DFT results

We ran PBEsol on Cd3ZnHg2O6 (C2/m) (remark: doubtful) and found that its average high-frequency dielectric constant is 6.497 and its static refractive index n(0) averaged over directions is 2.549.
When a silver nickelate(001) slab (C2/c, #15) (7.4 Å thick film) is calculated with HSE12 (remark: doubtful: this k-mesh is coarse for a metal), the valence band maximum below the vacuum level is 6.3 eV.
When intermetallic TaNb2W8 (C2/m, #12) is calculated with PET-OMat-S (machine-learned potential), the V/N is 17 A^3/atom.
We ran GAM on MgZn2HgSeTe3 (Pm, #6) and found that its hole effective mass m_h* harmonically averaged over directions is 0.523 mₑ, its G_VRH is 16.88 GPa, its Young's modulus (Voigt–Reuss–Hill average) is 43.30 GPa, its highest Γ-point phonon frequency of the simulation cell is 235.8 cm-1, its mixing energy relative to MgZn3SeTe3 and MgHg3SeTe3 in the Pmm2 structure is 4.753 meV atom⁻¹ and its polycrystalline Poisson's ratio ν (Hill average) is 0.283.
We ran HSE12s on a neutral bismuth antisite on the indium site (Bi_In) (next to 4 Ag, 3 Bi and 8 In) in intermetallic Ag2In3Bi (Fmm2, #42) (36-atom simulation cell) and found that its DOS near E_F (about ±0.4 eV) is 0.366 states/eV per atom.
We ran MACE-MPA-0 (machine-learned potential) on an intermetallic CoCu2Al2(110) slab (I4mm, #107) (4.2 Å thick film) and found that its surface energy σ is 1.3 J/m^2.
We ran mBEEF on Ga2Al2NP3 (R3m, #160) and found that its hole effective mass m_h* harmonically averaged over directions is 0.305 mₑ.
We ran HSEsol on the (010) surface of Ti4Ni2P3 (Amm2) (10.7 Å film) (remark: doubtful: the smearing may have much effect on the result) and found that its vacuum work function is 3.6 eV.
We ran HISS on Sr6Ga9Al13Zn2 (P1) (close pair) and found that its DOS near E_F (about ±0.4 eV) is 0.190 states/eV per atom.
We ran PBEsol on a CrSbSe(001) slab (P213, #198) (12.6 Å thick film) and found that its computed E_g is 0.2 eV.
We ran HSE06 on an intermetallic AgZn2Ga(11-20) slab (R3m, #160) (7.3 Å thick film) and found that its DOS near E_F (about ±0.2 eV) is 0.272 states/eV per atom.
We ran HSE06 on silver incorporated on the copper sublattice (Ag_Cu) in Cu2HgGeSSe3 (Cm, #8) (1 of 8 replaced) and found that its computed widest gap in the density of states around E_F is 0.599 eV and its computed E_LUMO − E_HOMO is 0.599 eV.
When the (100) surface of MgCdS2 (magnesium cadmium sulfide) (Pna21, #33) (7.1 Å thick film) is calculated with SCAN, the valence band maximum below the vacuum level is 6.5 eV.
When iodine incorporated on the tellurium sublattice (I_Te) in a sheet of GeTiTe3 (1 of 24 replaced) is calculated with PBEsol (remark: doubtful: a missing or small moment may come from starting with too little spin, or none), the energy of substitution is -0.2 eV.
When lead incorporated on the niobium sublattice (Pb_Nb) in 1T-niobium ditelluride (25% Pb doping) is calculated with MS-B86bl, the DOS near E_F (about ±0.4 eV) is 0.497 states/eV per atom.
We ran PET-MAD-S 1.6 (machine-learned potential) on intermetallic HfPd4Zn5 (P4/mmm, #123) and found that its bulk elastic modulus is 129 GPa.